1. stannane (SnH₄) in I4/mmm, tetragonal: rev-vdW-DF2 net moment 0.0 μB/atom
2. Tm(OH)3 in Cc: optB86b-vdW energy of formation -2.0 eV/atom
3. YGd₂H₄ in I4/mmm, tetragonal: r²SCAN computed band gap 0.0 eV
4. thallium calcium bromide (TlCaBr₃) in Cmcm, orthorhombic: HSEsol energy of formation -1.7 eV/atom
5. Ca₂Ba₃Sb₃ in P6₃/mcm, hexagonal: GGA-PBE computed band gap 0.0 eV
6. C₂N₄S₂ in C2/m, monoclinic: r2SCAN+D4 lattice energy 78.6 kJ/mol, lattice energy without the dispersion term 39.2 kJ/mol
7. Pb₂EuCaLi₄ in P4/mmm, tetragonal: r²SCAN bulk modulus 32 GPa
8. Al₄TeS₅ in Imm2, orthorhombic: HSEsol volume 24 Å³/atom
9. Rh₄InLiO₈ in F-43m, cubic: r²SCAN density 6.79 g/cm³, energy above competing phases 5 meV/atom, cohesive energy 4.67 eV/atom
10. Ba5Re3O15Cl in P63cm: HSE volume 17 Å³/atom
11. BiRbCs₂F₆ in Fm-3m, cubic: PBE0 net moment 0.0 μB/atom
12. SnAgSr in P6₃/mmc, hexagonal: r²SCAN largest atomic moment 0.12 μB, magnetisation 0.07 T, size of the spin polarisation at Fermi level 26 %, lead of parallel spins over the best other order 23 meV per magnetic atom